First-principles data

Al₀.₇₅Sc₀.₂₅N:Gd (8.33 cat%), layered hexagonal structure with the layers fixed flat, stress-free, one quasi-random Al32Sc12Gd4N48 cell by r2SCAN (remark: the same calculation in HSE06 missed its lab check; 4f levels left out) -> computed energy gap (counting any defect levels) 1.9 eV
polar orthorhombic (Pca21) ZrO2 with Ti on 3.12% of the cation sites, stress-free, one quasi-random Zr31TiO64 cell by LDA (remark: not checked against measurements) -> computed energy gap (counting any defect levels) 3.1 eV
rutile TiO₂ with 1 Ti replaced by Mg and 2 by Ta in a supercell of 16 formula units, lowest arrangement found, stress-free, space group Cm by DD-PBE0 on r2SCAN+rVV10 geometries (remark: not checked against measurements; the rutile cell can't hold a distortion that may lower it) -> computed energy gap 3.1 eV
Pb-doped orthorhombic Pbcn Hf₀.₅Zr₀.₅O₂ with 3.12% of cation sites doped and charge-compensating O vacancies on 1.56% of O sites, stress-free, one quasi-random Zr16Hf15PbO63 cell by r2SCAN+rVV10 (remark: not checked against measurements) -> computed energy gap (counting any defect levels) 3.8 eV
wurtzite-type AlN with In substituting 16.7% of the cations in c-axis-oriented columns, stress-free, Al40In8N48 cell by PBEsol (remark: the same calculation in HSE06 missed its lab check) -> computed energy gap (counting any defect levels) 2.9 eV
zinc-blende-type ZnO alloyed with Cd at a cation fraction of 41.7%, stress-free, one quasi-random Zn28Cd20O48 cell by LDA (remark: the same calculation in HSE06 missed its lab check) -> computed energy gap (counting any defect levels) 0.1 eV
P42/nmc ZrO₂ containing 6.25 cation% La, compensating O vacancies on 1.56% and further uncompensated O vacancies on 1.56% of the O sites, stress-free, one quasi-random Zr30La2O62 cell by HSE06 on r2SCAN+rVV10 geometries (remark: not checked against measurements) -> computed energy gap (counting any defect levels) 2.1 eV
P42/nmc-phase Hf₀.₅Zr₀.₅O₂ whose cation sites are 3.12% Ca and whose O sites are 1.56% vacant, the vacancies compensating the dopant, stress-free, one quasi-random Zr16Hf15CaO63 cell by HSE06 on r2SCAN+rVV10 geometries (remark: not checked against measurements) -> computed energy gap (counting any defect levels) 5.6 eV
Mg-doped monoclinic HfO₂ (P21/c) with Mg on 3.12% of cation sites and charge-compensating vacancies on 1.56% of O sites, clamped to the polar phase's (111) plane at +1% biaxial strain, in its own lowest orientation, one quasi-random Hf31MgO63 cell by HSE06 on r2SCAN+rVV10 geometries (remark: not checked against measurements) -> computed energy gap (counting any defect levels) 5.5 eV
P21/c HfO₂ co-doped with 3.12% Al on the cation sublattice and 1.56% F on the anion sublattice, stress-free, one quasi-random Hf31AlO63F cell by HSE06 on r2SCAN+rVV10 geometries (remark: not checked against measurements) -> computed energy gap (counting any defect levels) 5.7 eV
lanthanum- and titanium-doped Pca2_1 ZrO₂ with the two dopants on 6.25% and 3.12% of the cation sites respectively and 1.56% of the O sites vacant for charge compensation, stress-free, one quasi-random Zr29La2TiO63 cell, uniform polarization reversal with the polar and spacer layers swapping roles by HSE06 on r2SCAN+rVV10 geometries -> computed energy gap (at the transition state) 4.8 eV
GaN (wurtzite), Ca content 4.17% and Nb content 2.08% of cation sites, stress-free, one quasi-random Ga45Ca2NbN48 cell, uniform polarization reversal through the layered hexagonal structure by HSE06 on r2SCAN+rVV10 geometries -> computed energy gap (at the transition state) 2.6 eV